compound, symmetry, system, theory, remark, result
Be2Zn3Se2Te3, #8, "antimony incorporated on the tellurium sublattice (SbTe) (site 2 of 3), 1 out of 9", LDA, doubtful, net spin magnetisation per cell 0.465 Bohr magnetons; maximum spin magnetic moment on a single atom 0.072 Bohr magnetons
HfTaRu2O8, #12, -, LAK, -, magnetic moment per atom 0.2 μB per atom
Al3PAs2, #44, "neutral arsenic monovacancy (VAs), periodic cell with 30 atoms", PBE, -, average outward breathing displacement of the defect's nearest neighbours -0.228 angstrom; largest displacement of a host atom 0.498 angstrom
Pb6Sn4SeS3Te6, #5, -, MACE-MPA-0 (machine-learned potential), -, maximum zone-centre vibrational frequency of the computational cell 192.5 cm⁻¹
Cd6Te3S2Se, #8, -, GLLB-SC, -, orientationally averaged effective hole mass (harmonic average) 0.287 m_e
ZrTiSi2, #31, "neutral silicon monovacancy (VSi) (next to 2 Si, 3 Ti and 4 Zr), 32-atom supercell, elemental reference states", PBEsol, -, formation energy 3.1 eV
Mg6SbP2As, #12, -, PET-OMat-S (machine-learned potential), -, ΔE_f -0.4 eV/atom
TaMoSSe3, #156, -, r2SCAN+rVV10, -, density of electronic states g(E) within roughly 0.4 eV on either side of the Fermi level 0.338 states/eV per atom
Re3N, #38, "tungsten incorporated on the rhenium sublattice (WRe) (12-fold site), +3% biaxial strain in the (11-20) plane, 1/24 doping", PBEsol, -, density of electronic states g(E) within roughly 0.4 eV on either side of the Fermi level 0.480 states/eV per atom
Sc3AlN4, #139, "(1 0 0) slab, 6.6 Å thick layer", r2SCAN, doubtful: it includes the strain energy of another functional's geometry, γ_surf 1.2 J m⁻²
FeNiCu, #156, "(11-20) slab, 6.2 Å thick layer", r2SCAN, -, magnetic moment per atom 1.2 μB per atom
MoGeSi, #65, "(0 1 0) slab, 4.0 Å thick layer", PBE, -, calculated bandgap 0.0 eV
wurtzite zinc monoselenide, #186, "arsenic incorporated on the selenium sublattice (AsSe), +2% biaxial strain in the (0001) plane, 1/18 doping", HSE06, doubtful, net spin magnetisation per cell 1 Bohr magnetons
dicopper tin trisulfide (Cu2SnS3), #9, "(0 1 0) slab, 16.9 Å thick layer", r2SCAN, -, CBM depth below vacuum 4.7 eV
Zr2VN3, #164, "neutral vanadium monovacancy (v_V), 24-atom supercell, elemental reference states", PET-OMat-S (machine-learned potential), -, formation energy 1.4 eV
TaWSe4, #187, -, PBEsol, -, density of electronic states g(E) within roughly 0.4 eV on either side of the Fermi level 0.371 states/eV per atom
Cs2FI, P4/mbm, "(100) surface, 8.7 Å film", HSE06, -, calculated smallest direct gap 3.256 eV
hafnium silicon telluride (HfSiTe), -, "2D sheet, with +0.5% equibiaxial strain applied in the sheet plane", WC, doubtful, density of electronic states g(E) within roughly 0.4 eV on either side of the Fermi level 0.273 states/eV per atom
Al4As3P, #215, -, PBEsol, -, ΔE_f -0.5 eV/atom
CuRh2Se4, I41/amd, "Bi substituting for Se, 1 in 16", r2SCAN, -, cell length a 7.323 angstrom; unit-cell edge length c 10.33 angstrom; average distance from the dopant site to its 4 nearest neighbors 2.658 angstrom; ΔV_atom/V_atom 1.243 %
W2MoSi6, #12, "(1 0 0) slab, 5.9 Å thick layer", PBEsol, -, density of electronic states g(E) within roughly 0.2 eV on either side of the Fermi level 0.471 states/eV per atom
ditantalum silicide (Ta2Si), #140, "(1 0 1) slab, 3.9 Å thick layer", PBE, -, γ_surf 2.4 J m⁻²
Cd5Zn2SSe6, #160, -, r2SCAN, -, calculated maximum gap around the Fermi energy 1.114 eV; calculated occupied-unoccupied gap 1.114 eV
zinc blende germanium carbide, -, -, GFN1-xTB (tight binding), -, atomic volume 12 Å3/atom